[LDA] Ta3NbO10 (Cm): mixing enthalpy with respect to Cmmm Ta2O5 and Cmmm Nb2O5 = -0.495 meV per atom